compound	case	theory	remark	lower bound on log10 of the ratio of uptake rates, Mo(110) to SiO$_2$, at 150 °C	lower bound on log10 of the ratio of uptake rates, Mo(110) to SiO$_2$, at 250 °C	lower bound on log10 of the ratio of uptake rates, Mo(110) to SiO$_2$, at 350 °C	log10(uptake rate on Mo(110) / uptake rate on SiO$_2$) at 150 °C, upper limit	log10(uptake rate on Mo(110) / uptake rate on SiO$_2$) at 250 °C, upper limit	log10(uptake rate on Mo(110) / uptake rate on SiO$_2$) at 350 °C, upper limit
clean molybdenum (110) versus OH-terminated amorphous SiO$_2$ (4.1 OH/nm²)	initial uptake of HfCl4 after the inhibitor butanal (100 Pa; a full layer wherever it stays), under 10 Pa of precursor	transition-state theory on r2SCAN+rVV10 (no better than guessing on published processes)	this method missed its lab check on sticking probabilities; first steps on ideal surfaces, not a film's selectivity; one patch of a glass that a learned potential made; the limits are for a further step that takes 1 s or no time; the slab has a lower form; this approach missed its lab check on selectivity; uptake on Mo(110) may be too high	-21.0	-20.1	-19.6	-8.0	-7.2	-6.6